Calculated properties

DFT (LDA) run on Pd3Sb2 [Ibam], (010) surface, 21.7 Å film (remark: doubtful: it includes the strain energy of another functional's geometry) finished: surface energy = 0.8 J m⁻²